Calculated properties

* TiTaAl4 (Amm2), neutral V_Al center (site 2 of 4), 36-atom cell, μi = μi(pure element): rSCAN (remark: doubtful: it includes the strain energy of another functional's geometry) defect formation energy 1.8 eV
* Ge3Si3N8 (R3), neutral V_N center (next to 3 Ge), 28-atom cell, μi = μi(pure element): MACE-MPA-0 (machine-learned potential) defect formation energy 1.7 eV